Simulation summary

Al5 Mn1 Ni1 Zr1 in I4mm
functional: r2SCAN
EFG tensor eigenvalue Vzz for Zr: 0.25 ×10²¹ V/m²
Zr quadrupolar asymmetry parameter ηQ: 0.00
magnitude of e²qQ/h at the Zr site: 1.05 MHz
highest nuclear quadrupole resonance frequency of zirconium: 0.314 MHz
EFG tensor eigenvalue Vzz for Mn: -1.37 ×10²¹ V/m²
Mn quadrupolar asymmetry parameter ηQ: 0.00

Mg2Pt3CuSi4 in P-4m2
functional: r2SCAN
reflectivity (450 nm): 44 %
reflectivity (550 nm): 59 %
reflectivity (633 nm): 68 %
reflectivity (650 nm): 69 %